| Formula | Symmetry | Functional | Formation energy referenced to the Cmmm phases of Sc₃HfN₄ and Lu₃HfN₄ [meV per atom] |
|---|---|---|---|
| Lu2ScHfN4 | Cmmm | PET-OMat-S (machine-learned potential) | 23.13 |